RPBE on r2SCAN geometries predicts that vacancy-mediated migration of Na in orthorhombic ZrSi₂ in Cmcm (substitutional on the Si site, bound to V_Si, lattice parameters c < a < b, chemical-potential bounds set by elemental phases or spontaneous vacancies, no competing compounds) (remark: the same calculation in r2SCAN missed its lab check; diffusion in real samples may be far faster) has an activation energy of diffusion with equilibrium vacancies (Zr-rich) of 1.11 eV and an activation energy of diffusion with equilibrium vacancies (Si-rich) of 1.94 eV.
DFT-r2SCAN predicts that vacancy-mediated migration of Pd in cubic ScAl in Pm3̄m (substitutional on the Al site, paired with an Al vacancy, chemical potentials limited by the elemental phases or spontaneous vacancy formation, competing compounds neglected) (remark: this method missed its lab check; the whole cell distorts, so it may depend on the cell's size; an upper bound; diffusion in real samples may be far faster) has an activation energy of diffusion with equilibrium vacancies (Sc-rich) of 3.03 eV and an activation energy of diffusion with equilibrium vacancies (Al-rich) of 4.01 eV.